Simulation summary

monoclinic CaGa7 in No. 12; DFT-r2SCAN; Ga 4s orbital occupancy per atom: 1.2; barycentre of the filled part of the Ga 4s band referenced to the Fermi energy: -5.92 eV; Ga 4p orbital occupancy per atom: 2.0; barycentre of the filled part of the Ga 4p band referenced to the Fermi energy: -3.94 eV
tetragonal Cs4Mn3Cl10 in No. 139; r2SCAN+U+rVV10; Cs 5p orbital occupancy per atom: 6.0; occupied Cs 5p band centre relative to the VBM: -6.27 eV; Mn 3d orbital occupancy per atom: 5.2; occupied Mn 3d band centre relative to the VBM: -2.50 eV; Cl 3p orbital occupancy per atom: 5.7; occupied Cl 3p band centre relative to the VBM: -1.68 eV
monoclinic dithallium tritelluride in No. 15; r2SCAN+rVV10; Tl 6s orbital occupancy per atom: 1.9; occupied Tl 6s band centre relative to the VBM: -4.99 eV; Tl 6p orbital occupancy per atom: 1.1; Te 5s orbital occupancy per atom: 1.8; occupied Te 5s band centre relative to the VBM: -10.75 eV; Te 5p orbital occupancy per atom: 4.1
cubic VFe2Co in No. 216; DFT-r2SCAN; V 3d orbital occupancy per atom: 4.0; barycentre of the filled part of the V 3d band referenced to the Fermi energy: -2.45 eV; Fe 3d orbital occupancy per atom: 6.7; barycentre of the filled part of the Fe 3d band referenced to the Fermi energy: -2.84 eV; Co 3d orbital occupancy per atom: 7.7; barycentre of the filled part of the Co 3d band referenced to the Fermi energy: -3.01 eV
tetragonal Sr4PbSe5 in No. 87; r2SCAN+rVV10; Pb 6s orbital occupancy per atom: 2.0; occupied Pb 6s band centre relative to the VBM: -6.81 eV; Pb 6p orbital occupancy per atom: 1.7; Se 4p orbital occupancy per atom: 5.3; occupied Se 4p band centre relative to the VBM: -1.49 eV
Bi2Sb2Te3Se3 in R3m; r2SCAN+rVV10; Bi 6s orbital occupancy per atom: 2.0; occupied Bi 6s band centre relative to the VBM: -10.76 eV; Bi 6p orbital occupancy per atom: 2.4; Sb 5s orbital occupancy per atom: 1.9; occupied Sb 5s band centre relative to the VBM: -8.78 eV; Sb 5p orbital occupancy per atom: 2.6
Sr2Au9Bi in R-3m; DFT-r2SCAN; Au 5d orbital occupancy per atom: 9.8; barycentre of the filled part of the Au 5d band referenced to the Fermi energy: -4.52 eV; Bi 6s orbital occupancy per atom: 2.0; barycentre of the filled part of the Bi 6s band referenced to the Fermi energy: -10.79 eV; Bi 6p orbital occupancy per atom: 3.6; barycentre of the filled part of the Bi 6p band referenced to the Fermi energy: -2.28 eV
Ca2Pd2Pt4P in I4/mmm; DFT-r2SCAN; Pd 4d orbital occupancy per atom: 9.4; barycentre of the filled part of the Pd 4d band referenced to the Fermi energy: -3.20 eV; Pt 5d orbital occupancy per atom: 9.1; barycentre of the filled part of the Pt 5d band referenced to the Fermi energy: -3.48 eV; P 3p orbital occupancy per atom: 3.5; barycentre of the filled part of the P 3p band referenced to the Fermi energy: -6.20 eV
orthorhombic U(BH4)4 in No. 63; r2SCAN+rVV10; H 1s orbital occupancy per atom: 0.9; occupied H 1s band centre relative to the VBM: -4.51 eV
CsNiAcF6 in Imma; r2SCAN+U; Ac 5f orbital occupancy per atom: 0.4; occupied Ac 5f band centre relative to the VBM: -2.89 eV; F 2p orbital occupancy per atom: 5.6; occupied F 2p band centre relative to the VBM: -2.61 eV
tetragonal CoRh4Zn2Ge in No. 123; DFT-r2SCAN; Co 3d orbital occupancy per atom: 7.5; barycentre of the filled part of the Co 3d band referenced to the Fermi energy: -3.09 eV; Rh 4d orbital occupancy per atom: 8.6; barycentre of the filled part of the Rh 4d band referenced to the Fermi energy: -2.69 eV; Zn 3d orbital occupancy per atom: 10; barycentre of the filled part of the Zn 3d band referenced to the Fermi energy: -7.29 eV
triclinic C7H4Ag2O6S in No. 2; r2SCAN+rVV10; Ag 4d orbital occupancy per atom: 9.9; occupied Ag 4d band centre relative to the VBM: -1.82 eV; H 1s orbital occupancy per atom: 0.6; occupied H 1s band centre relative to the VBM: -6.63 eV; C 2p orbital occupancy per atom: 2.6; occupied C 2p band centre relative to the VBM: -5.33 eV
monoclinic Rb2Hg3Sn2S8 in No. 14; r2SCAN+rVV10; Sn 5p orbital occupancy per atom: 2.0; S 3p orbital occupancy per atom: 4.8; occupied S 3p band centre relative to the VBM: -1.75 eV
monoclinic Rb4Ge3B6O17 in No. 9; DFT-r2SCAN; Rb 4p orbital occupancy per atom: 6.0; occupied Rb 4p band centre relative to the VBM: -8.85 eV; Ge 4s orbital occupancy per atom: 0.6; occupied Ge 4s band centre relative to the VBM: -7.88 eV; Ge 4p orbital occupancy per atom: 1.0; occupied Ge 4p band centre relative to the VBM: -4.60 eV
rutile-type zirconia in No. 136; DFT-r2SCAN; Zr 4d orbital occupancy per atom: 1.7; occupied Zr 4d band centre relative to the VBM: -3.24 eV; O 2p orbital occupancy per atom: 4.9; occupied O 2p band centre relative to the VBM: -2.22 eV
Ti5VZn2 in I4/mmm; DFT-r2SCAN; Ti 3d orbital occupancy per atom: 3.0; barycentre of the filled part of the Ti 3d band referenced to the Fermi energy: -1.34 eV; V 3d orbital occupancy per atom: 3.9; barycentre of the filled part of the V 3d band referenced to the Fermi energy: -1.42 eV; Zn 3d orbital occupancy per atom: 9.9; barycentre of the filled part of the Zn 3d band referenced to the Fermi energy: -7.28 eV
trigonal SrCa2S3 in No. 164; DFT-r2SCAN; S 3p orbital occupancy per atom: 5.5; occupied S 3p band centre relative to the VBM: -1.31 eV
orthorhombic SrCaPt in No. 62; DFT-r2SCAN; Pt 5d orbital occupancy per atom: 9.6; barycentre of the filled part of the Pt 5d band referenced to the Fermi energy: -2.94 eV
AcRuPN in P4/nmm; DFT-r2SCAN; P 3p orbital occupancy per atom: 2.8; barycentre of the filled part of the P 3p band referenced to the Fermi energy: -5.64 eV; N 2p orbital occupancy per atom: 3.9; barycentre of the filled part of the N 2p band referenced to the Fermi energy: -4.17 eV
La3CoCu in P-1; DFT-r2SCAN; La 5d orbital occupancy per atom: 2.3; barycentre of the filled part of the La 5d band referenced to the Fermi energy: -1.54 eV; La 4f orbital occupancy per atom: 0.2; barycentre of the filled part of the La 4f band referenced to the Fermi energy: -1.41 eV; Co 3d orbital occupancy per atom: 7.9; barycentre of the filled part of the Co 3d band referenced to the Fermi energy: -1.75 eV
tetragonal CuGaAl6 in No. 123; DFT-r2SCAN; Al 3p orbital occupancy per atom: 2.1; barycentre of the filled part of the Al 3p band referenced to the Fermi energy: -4.65 eV
orthorhombic Gd2US5 in No. 62; DFT-r2SCAN; Gd 5d orbital occupancy per atom: 1.8; Gd 4f orbital occupancy per atom: 7.1; occupied Gd 4f band centre relative to the VBM: -5.80 eV; U 6d orbital occupancy per atom: 2.4; U 5f orbital occupancy per atom: 2.9; occupied U 5f band centre relative to the VBM: -1.05 eV
RbTe2F9 in P-1; r2SCAN+rVV10; Rb 4p orbital occupancy per atom: 6.0; occupied Rb 4p band centre relative to the VBM: -7.34 eV; Te 5s orbital occupancy per atom: 1.6; occupied Te 5s band centre relative to the VBM: -7.45 eV; Te 5p orbital occupancy per atom: 1.5; occupied Te 5p band centre relative to the VBM: -4.51 eV
cubic Ca6Ge2ON in No. 225; DFT-r2SCAN; Ge 4s orbital occupancy per atom: 1.7; barycentre of the filled part of the Ge 4s band referenced to the Fermi energy: -7.14 eV; Ge 4p orbital occupancy per atom: 4.2; barycentre of the filled part of the Ge 4p band referenced to the Fermi energy: -0.78 eV; O 2p orbital occupancy per atom: 5.4; barycentre of the filled part of the O 2p band referenced to the Fermi energy: -3.98 eV